{"formula": "LaCu3Ga2", "sg": "P63/mmc", "xc": "r2SCAN", "zz component of the La electric-field-gradient tensor in its principal axis system [×10²¹ V/m²]": -4.34, "La quadrupolar asymmetry parameter ηQ": 0.00, "absolute value of the nuclear quadrupole coupling constant of lanthanum [MHz]": 21.6, "highest-frequency La NQR line [MHz]": 4.63, "zz component of the Ga electric-field-gradient tensor in its principal axis system [×10²¹ V/m²]": 0.22, "Ga quadrupolar asymmetry parameter ηQ": 0.00}
{"formula": "MnC6O6N2H6S2F6", "sg": "No. 2", "xc": "r²SCAN+U+rVV10", "second-order elastic constant C24 [GPa]": 1.2, "second-order elastic constant C25 [GPa]": 4.8, "second-order elastic constant C26 [GPa]": 7.2, "second-order elastic constant C34 [GPa]": -3.8, "second-order elastic constant C35 [GPa]": 1.3, "second-order elastic constant C36 [GPa]": -2.7}
{"formula": "MnAu2", "sg": "No. 63", "xc": "r2SCAN", "N_3d(EF) of Mn in states/(eV·Mn atom)": 0.24, "N_5d(EF) of Au in states/(eV·Au atom)": 0.067}
{"formula": "Ba5AgAu", "sg": "P21/m", "xc": "r2SCAN", "dNN(Ba–Au) [angstrom]": 3.26, "dNN(Ba–Ag) [angstrom]": 3.44}
{"formula": "Cr5Se8", "sg": "C2/m", "xc": "r2SCAN", "plasma energy ħω_p [eV]": 1.71, "rms Fermi velocity ⟨v_F²⟩^(1/2) [×10⁵ m/s]": 2.86, "ρ·λ [×10⁻¹⁶ Ω m²]": 51.8, "lowest Drude plasma frequency [eV]": 1.62, "maximum plasma frequency [eV]": 1.77, "ρλ along the most favorable axis [×10⁻¹⁶ Ω m²]": 48.1}
{"formula": "RbCeCu2P2", "sg": "No. 164", "xc": "r2SCAN", "centre of gravity of the occupied Cu 3d states with respect to the Fermi energy [eV]": -3.26, "number of electrons in occupied 3p states per P atom": 4.2, "centre of gravity of the occupied P 3p states with respect to the Fermi energy [eV]": -3.01}
{"formula": "Pd3AuSn", "sg": "No. 15", "xc": "r2SCAN", "N_4d(EF) of Pd in states/(eV·Pd atom)": 0.29, "N_5d(EF) of Au in states/(eV·Au atom)": 0.13, "N_5s(EF) of Sn in states/(eV·Sn atom)": 0.11, "N_5p(EF) of Sn in states/(eV·Sn atom)": 0.43}
{"formula": "ZrSn2Cl8", "sg": "No. 12", "xc": "r²SCAN+rVV10 shifted to the HSE06 gap", "static index of refraction (electronic only)": 2.10, "electronic part of the relative permittivity (εel)": 4.40, "index of refraction at 589 nm": 2.20, "long-wavelength refractive-index anisotropy": 0.068, "birefringence Δn at 589 nm": 0.072, "constringence": 13}
{"formula": "BaSrPdSi3", "sg": "No. 69", "xc": "r2SCAN", "bulk modulus B0 [GPa]": 66}
{"formula": "CrV(P2O7)2", "sg": "No. 1", "xc": "r²SCAN+U", "volume [Å3/atom]": 12.6}
{"formula": "Ni4Pt5", "sg": "No. 12", "xc": "r2SCAN", "magnetization M [μ_B/atom]": 0.62}
{"formula": "Li5SbS", "sg": "No. 123", "xc": "r2SCAN", "number of electrons in occupied 5s states per Sb atom": 1.6, "centroid of the occupied Sb 5s PDOS (E_VBM = 0) [eV]": -8.92, "number of electrons in occupied 5p states per Sb atom": 4.9, "centroid of the occupied Sb 5p PDOS (E_VBM = 0) [eV]": -1.93, "number of electrons in occupied 3p states per S atom": 5.4, "centroid of the occupied S 3p PDOS (E_VBM = 0) [eV]": -4.02}